Computed values

When a Pt substitutional on Ga (Pt_Ga) in ZnGaInO4 (P2/m) (Ga and Zn ordered in rows, charge +2, spin 1/2, about C1 symmetry, nucleus: In with 6 O at 2.13 to 2.25 Å, 3.68 Å from the atom with the most spin) is calculated with r²SCAN on HSE06 geometries (remark: the sign means little, as η is near 1), the NQCC of ¹¹⁵In is 149 MHz.
We ran r²SCAN on HSE06 geometries on a Ni substitutional on In (Ni_In) in bixbyite In2O3 (Ia-3) (charge -1, spin 1, on the In site with 6 O at a mean 2.18 Å, about S6 symmetry, nucleus: In with 6 O at 2.17 to 2.19 Å, 5.08 Å from the atom with the most spin, mean of 6 alike) and found that its NQCC of ¹¹⁵In is 142 MHz and its ∫(ρ↑ − ρ↓) dV over the atom's Voronoi cell is 0.000 electrons.